ordered SnS0.5Se0.5 in Pmc21
functional: DFT-PBE
remark: doubtful: it includes the strain energy of another functional's geometry
total energy with respect to the Pmn21-ordered phase: 0.933 meV per atom

MoZn3N4 in P21
functional: DFT (LDA)
remark: doubtful: it includes the strain energy of another functional's geometry
total energy with respect to the Pmn21-ordered phase: 152.6 meV per atom

ordered In0.5Ga0.5P in Fdd2
functional: DFT-PBEsol
total energy with respect to the Pmn21-ordered phase: -7.955 meV per atom

ordered Ge0.5Si0.5O2 in P2/m
functional: rigid-ion Morse (force field)
total energy with respect to the Pmn21-ordered phase: 0.263 meV per atom

LiGaS2 in Cm
functional: revPBE
remark: doubtful: it includes the strain energy of another functional's geometry
total energy with respect to the Pmn21-ordered phase: 30.24 meV per atom

SnGeS2 in Pmc21
functional: rev-vdW-DF2
total energy with respect to the Pmn21-ordered phase: -3.268 meV per atom

ordered Hf0.5Ti0.5O2 in Pmma, ordered Pmma structure with 0% unlike-atom pairs
functional: PET-OMAD-S (machine-learned potential)
total energy with respect to the Pmn21-ordered phase: -4.656 meV per atom